According to r2SCAN, dipotassium molybdate in #12 has an optical dielectric constant calculated with r2SCAN of 2.60. At the r2SCAN level, α-LiAlH4 in P21/c shows an optical dielectric constant calculated with r2SCAN of 2.90. At the r2SCAN level, CdRbP in #187 shows an optical dielectric constant calculated with r2SCAN of 8.03. According to r2SCAN, AlTlAs2O6 in #149 has an optical dielectric constant calculated with r2SCAN of 3.68.